beta-silicon nitride, Mn atom occupying a Si lattice site (MnSi), charge -1, spin 2, about Cs symmetry, nucleus: N with 2 Si at 1.67 Å and 1 Mn at 1.93 Å, 1.93 Å from the atom with the most spin, mean of 2 alike by r2SCAN on HSE06 geometries (remark: in a test radical the isotropic part was over 25% off the all-electron value) => ¹⁴N isotropic hyperfine coupling constant 3.02 MHz, ¹⁴N dipolar HFCC A_dip (A∥ = A_iso + 2A_dip) 0.83 MHz
wurtzite AlN in P63mc, As on N's site, charge +1, spin 1/2, about C3v symmetry, nucleus: N with 4 Al at 1.88 to 1.91 Å, 3.19 Å from the atom with the most spin, mean of 3 alike by DD-PBE0 on HSE06 geometries => ¹⁴N isotropic hyperfine coupling constant 4.90 MHz, ¹⁴N dipolar HFCC A_dip (A∥ = A_iso + 2A_dip) 2.30 MHz, e²Qq/h (¹⁴N) 0.28 MHz, net spin within the atom's Voronoi cell 0.043 electrons